{"formula": "β-trisilicon tetranitride", "case": "Bi substituting for Si, μ_tot(q = 0) = 1 μB, μ_tot(q = -1) = 0 μB, q = 0 in a metastable atomic configuration", "xc": "DD-r²SCAN + one-dimensional multiphonon theory with HSE06 coupling", "remark": "it has rearranged away from the named sites; one charge is never the lowest (negative U); from an extrapolated curve; other routes probably dominate; near or past the s-wave limit, so it only shows fast capture; such values missed their lab check badly, and real capture can be far faster", "direct multiphonon hole capture cross-section at 300 K, charge state -1 [cm²]": 3.1e-17}
{"formula": "α-quartz silicon dioxide", "case": "interstitial Si, μ_tot(q = +2) = 0 μB, μ_tot(q = +1) = 1 μB, q = +1 in a metastable atomic configuration", "xc": "DD-r²SCAN + one-dimensional multiphonon theory with HSE06 coupling", "remark": "one vibration describes it poorly; other routes probably dominate; depends on where the coupling is taken; such values missed their lab check badly, and real capture can be far faster", "electron capture cross-section σn at 300 K via direct multiphonon emission, defect charge q = +2 before capture [cm²]": 1.3e-20}
{"formula": "cubic diamond (carbon)", "case": "substitutional Fe, net spin moment: 1 μB for charge +1, 0 μB for charge 0", "xc": "HISS + one-dimensional multiphonon theory with HSE06 coupling", "remark": "from an extrapolated curve; other routes probably dominate; depends on where the coupling is taken; such values missed their lab check badly, and real capture can be far faster", "direct multiphonon hole capture cross-section at 300 K, charge state 0 [cm²]": 7.5e-23}
{"formula": "monoclinic HfO2", "sg": "P21/c", "case": "Te on O's site, on the O site with 3 Hf neighbours at a mean 2.08 Å, net spin 0 μB at charge +2 and 1 μB at charge +1", "xc": "r²SCAN + one-dimensional multiphonon theory with HSE06 coupling", "remark": "it has rearranged away from the named sites; one charge is never the lowest (negative U); from an extrapolated curve; other routes probably dominate; depends on where the coupling is taken; such values missed their lab check badly, and real capture can be far faster", "electron capture cross-section σn at 300 K via direct multiphonon emission, defect charge q = +2 before capture [cm²]": 7.9e-19}
{"formula": "A-lanthanum(III) oxide", "case": "O-site vacancy, at the O site with 6 La neighbors (average distance 2.73 Å), spin moment 0 μB in the 0 charge state and 1 μB in the -1 charge state", "xc": "r²SCAN + one-dimensional multiphonon theory with HSE06 coupling", "remark": "one charge is never the lowest (negative U); one charge would lose its carrier to a band; from an extrapolated curve; such values missed their lab check badly, and real capture can be far faster", "electron capture cross-section σn at 300 K via direct multiphonon emission, defect charge q = 0 before capture [cm²]": 4.6e-18}
{"formula": "diamond cubic Si", "sg": "Fd-3m", "case": "interstitial Mg, net spin 1 μB at charge +1 and 0 μB at charge 0", "xc": "HSE06 + one-dimensional multiphonon theory", "remark": "depends on the cell's size; other routes probably dominate; such values missed their lab check badly, and real capture can be far faster", "electron capture cross-section σn at 300 K via direct multiphonon emission, defect charge q = +1 before capture [cm²]": 2e-14, "electron capture cross-section σn at 150 K via direct multiphonon emission, defect charge q = +1 before capture [cm²]": 3.3e-14, "electron capture cross-section σn at 450 K via direct multiphonon emission, defect charge q = +1 before capture [cm²]": 1.6e-14, "nonradiative electron capture coefficient at 300 K, direct multiphonon emission, for a center initially in charge state +1 [cm³/s]": 4.1e-07, "Eσ for electron capture near 300 K, initial charge state q = +1 [eV]": -0.02}
{"formula": "monoclinic indium gallium zinc oxide (InGaZnO4)", "sg": "P2/m, monoclinic", "case": "Tc substituting for Ga, ordered cations, spin moment of 1 μB in the +3 charge state and 2 μB in the +2 charge state", "xc": "HISS + one-dimensional multiphonon theory with HSE06 coupling", "remark": "the repulsion is overstated; such values missed their lab check badly, and real capture can be far faster", "direct multiphonon hole capture cross-section at 300 K, charge state +2 [cm²]": 2.5e-22}
{"formula": "alpha-aluminium oxide", "sg": "R-3c, rhombohedral", "case": "Rh substituting for Al, net spin moment: 2 μB for charge +2, 1 μB for charge +1", "xc": "HSE06 + one-dimensional multiphonon theory", "remark": "depends on where the coupling is taken; such values missed their lab check badly, and real capture can be far faster", "direct multiphonon hole capture cross-section at 300 K, charge state +1 [cm²]": 2.5e-20, "direct multiphonon hole capture cross-section at 150 K, charge state +1 [cm²]": 3e-21, "direct multiphonon hole capture cross-section at 450 K, charge state +1 [cm²]": 7.3e-20, "direct multiphonon hole capture coefficient at 300 K for the defect in charge state +1 [cm³/s]": 2e-13, "Ea of the hole-capture cross-section σp(T) around 300 K (initial charge state q = +1) [eV]": 0.07}
{"formula": "monoclinic zirconium oxide", "sg": "P2_1/c, monoclinic", "case": "Mo substituting for Zr, net spin moment: 1 μB for charge +1, 2 μB for charge 0", "xc": "r²SCAN + one-dimensional multiphonon theory with HSE06 coupling", "remark": "from an extrapolated curve; other routes probably dominate; such values missed their lab check badly, and real capture can be far faster", "electron capture cross-section σn at 300 K via direct multiphonon emission, defect charge q = +1 before capture [cm²]": 6.6e-18}
{"formula": "monoclinic hafnium zirconate (HfZrO4)", "sg": "Pc, monoclinic", "case": "Y substituting for Hf, μ_tot(q = +1) = 2 μB, μ_tot(q = 0) = 1 μB, q = 0 in a metastable atomic configuration", "xc": "DD-r²SCAN + one-dimensional multiphonon theory with HSE06 coupling", "remark": "the same atoms are lower as another defect; the host also self-traps holes; from an extrapolated curve; near or past the s-wave limit, so it only shows fast capture; such values missed their lab check badly, and real capture can be far faster", "direct multiphonon hole capture cross-section at 300 K, charge state 0 [cm²]": 4e-14}
{"formula": "wurtzite GaN", "sg": "P63mc", "case": "vacancy of Ga next to a vacancy of N, net spin 1 μB at charge +1 and 0 μB at charge 0", "xc": "DD-r²SCAN + one-dimensional multiphonon theory with HSE06 coupling", "remark": "from an extrapolated curve; depends on where the coupling is taken; such values missed their lab check badly, and real capture can be far faster", "direct multiphonon hole capture cross-section at 300 K, charge state 0 [cm²]": 3.8e-18}
{"formula": "4H-carborundum", "sg": "P6_3mc, hexagonal", "case": "interstitial Mo, net spin moment: 1 μB for charge +1, 0 μB for charge 0", "xc": "r²SCAN + one-dimensional multiphonon theory with HSE06 coupling", "remark": "other routes probably dominate; depends on where the coupling is taken; such values missed their lab check badly, and real capture can be far faster", "electron capture cross-section σn at 300 K via direct multiphonon emission, defect charge q = +1 before capture [cm²]": 2.5e-19}
{"formula": "bixbyite indium sesquioxide", "case": "Cu substituting for In, In site, CN = 6 (O), d_avg = 2.18 Å, M = 2 μB (q = 0), 1 μB (q = -1), metastable at q = -1", "xc": "DD-r²SCAN + one-dimensional multiphonon theory with HSE06 coupling", "remark": "from an extrapolated curve; such values missed their lab check badly, and real capture can be far faster", "electron capture cross-section σn at 300 K via direct multiphonon emission, defect charge q = 0 before capture [cm²]": 5.7e-16}
{"formula": "diamond-cubic germanium", "sg": "Fd-3m, cubic", "case": "substitutional Au, net spin moment: 0 μB for charge +1, 1 μB for charge 0", "xc": "DD-r²SCAN + one-dimensional multiphonon theory with HSE06 coupling", "remark": "the spin is unsure; the carrier changes its orbital on the way; depends on the cell's size; such values missed their lab check badly, and real capture can be far faster", "direct multiphonon hole capture cross-section at 300 K, charge state 0 [cm²]": 3.1e-14}
{"formula": "β-Ga2O3", "sg": "C2/m", "case": "interstitial C, net spin 1 μB at charge +3 and 0 μB at charge +2, in a metastable form at charge +2", "xc": "HSE06 + one-dimensional multiphonon theory", "remark": "one charge is never the lowest (negative U); a lower electronic state was found; one vibration describes it poorly; near or past the s-wave limit, so it only shows fast capture; such values missed their lab check badly, and real capture can be far faster", "electron capture cross-section σn at 300 K via direct multiphonon emission, defect charge q = +3 before capture [cm²]": 1.1e-11, "electron capture cross-section σn at 150 K via direct multiphonon emission, defect charge q = +3 before capture [cm²]": 2.3e-11, "electron capture cross-section σn at 450 K via direct multiphonon emission, defect charge q = +3 before capture [cm²]": 6.3e-12, "nonradiative electron capture coefficient at 300 K, direct multiphonon emission, for a center initially in charge state +3 [cm³/s]": 0.00024, "Eσ for electron capture near 300 K, initial charge state q = +3 [eV]": -0.03}
{"formula": "zinc-blende GaAs", "sg": "F-43m", "case": "P on Ga's site, net spin 0 μB at charge +2 and 1 μB at charge +1", "xc": "HISS + one-dimensional multiphonon theory with HSE06 coupling", "remark": "other routes probably dominate; depends on where the coupling is taken; such values missed their lab check badly, and real capture can be far faster", "direct multiphonon hole capture cross-section at 300 K, charge state +1 [cm²]": 1.1e-24}
{"formula": "zinc-blende SiGe", "sg": "F-43m", "case": "B on Ge's site next to a vacancy of Si, an ordered alloy, net spin 2 μB at charge -1 and 1 μB at charge -2", "xc": "DD-r²SCAN + one-dimensional multiphonon theory with HSE06 coupling", "remark": "the spin is unsure; the pair isn't bound at some charges; the carrier changes its orbital on the way; from an extrapolated curve; other routes probably dominate; such values missed their lab check badly, and real capture can be far faster", "direct multiphonon hole capture cross-section at 300 K, charge state -2 [cm²]": 5.2e-24}